DFT results

crystal	symmetry	functional	result
MgTi2Ir5B2	P4/mbm	r2SCAN	avg. Bader charge (Mg) 1.61 e; avg. Bader charge (Ti) 1.60 e; avg. Bader charge (Ir) -1.03 e; avg. Bader charge (B) 0.18 e
Zr3Au4	I4/mmm	r2SCAN	avg. Bader charge (Zr) 1.37 e; avg. Bader charge (Au) -0.99 e
Rb4NpPu3O12	I4/mmm	r²SCAN+U	avg. Bader charge (Rb) 0.84 e; avg. Bader charge (Np) 2.83 e; avg. Bader charge (Pu) 2.57 e; avg. Bader charge (O) -1.16 e
Li2ZrAs2	P-3m1	r2SCAN	avg. Bader charge (Li) 0.86 e; avg. Bader charge (Zr) 1.85 e; avg. Bader charge (As) -1.78 e
Ta2V	Cmcm	r2SCAN	avg. Bader charge (Ta) -0.10 e; avg. Bader charge (V) 0.19 e
Sr2BiFeO5	Cmc21	r²SCAN+U	avg. Bader charge (Sr) 1.60 e; avg. Bader charge (Bi) 1.79 e; avg. Bader charge (Fe) 1.73 e; avg. Bader charge (O) -1.34 e
C12H15BrN2O2	P21/m	r²SCAN+rVV10	avg. Bader charge (C) 0.11 e; avg. Bader charge (H) 0.00 e; avg. Bader charge (O) -0.41 e; avg. Bader charge (N) -0.28 e; avg. Bader charge (Br) 0.04 e
Ca3MgNi8	R3m	r2SCAN	avg. Bader charge (Ca) 1.25 e; avg. Bader charge (Mg) 1.54 e; avg. Bader charge (Ni) -0.66 e
KTe3O6F	R-3	r2SCAN	avg. Bader charge (K) 0.89 e; avg. Bader charge (Te) 2.43 e; avg. Bader charge (O) -1.23 e; avg. Bader charge (F) -0.80 e
Rb2BaCr2O8	R-3m	r2SCAN	avg. Bader charge (Rb) 0.89 e; avg. Bader charge (Ba) 1.69 e; avg. Bader charge (Cr) 2.17 e; avg. Bader charge (O) -0.98 e
V6CrGa	Amm2	r2SCAN	avg. Bader charge (V) 0.26 e; avg. Bader charge (Cr) -0.48 e; avg. Bader charge (Ga) -1.05 e
La5Ni2As	I4/mcm	r2SCAN	avg. Bader charge (La) 0.98 e; avg. Bader charge (Ni) -1.53 e; avg. Bader charge (As) -1.81 e